Calculated properties

Task: estimate the PBEsol on HSE06 bands result for electrons in hexagonal La2O3 in P-3m1 (remark: The power factor isn't converged with the carriers' mesh of wavevectors).
Answer: a-axis conductivity mass at 300 K 1.4 m₀ and m*_cond (∥ c, 300 K) 1.1 m₀

Task: estimate the PBEsol on HSE06 bands with spin–orbit coupling result for electrons in CdSiP2 in I-42d.
Answer: a-axis conductivity mass at 300 K 0.30 m₀ and m*_cond (∥ c, 300 K) 0.60 m₀

Q: What does PBEsol on HSE06 bands with spin–orbit coupling give for p-type conduction in ZnCdTe2 in P-4m2?
A: The a-axis conductivity mass at 300 K is 0.45 m₀ and the m*_cond (∥ c, 300 K) is 0.59 m₀.

Q: What does PBEsol on HSE06 bands give for p-type conduction in h-boron nitride?
A: The a-axis conductivity mass at 300 K is 1.2 m₀ and the m*_cond (∥ c, 300 K) is 4.8 m₀.

Task: estimate the PBEsol on HSE06 bands result for electron transport in alpha-beryllium oxide.
Answer: a-axis conductivity mass at 300 K 0.62 m₀ and m*_cond (∥ c, 300 K) 0.54 m₀

Task: estimate the PBEsol on HSE06 bands result for electron transport in Sn3GeO8 in Immm.
Answer: a-axis conductivity mass at 300 K 0.21 m₀, conductivity effective mass along b at 300 K 0.25 m₀ and m*_cond (∥ c, 300 K) 0.27 m₀

Q: What does PBEsol on HSE06 bands with spin–orbit coupling give for electron transport in 2H-molybdenum diselenide?
A: The a-axis conductivity mass at 300 K is 0.62 m₀ and the m*_cond (∥ c, 300 K) is 0.54 m₀.

Task: estimate the PBEsol on HSE06 bands with spin–orbit coupling result for electrons in ferroelectric LiTaO3 in R3c.
Answer: a-axis conductivity mass at 300 K 2.3 m₀ and m*_cond (∥ c, 300 K) 0.95 m₀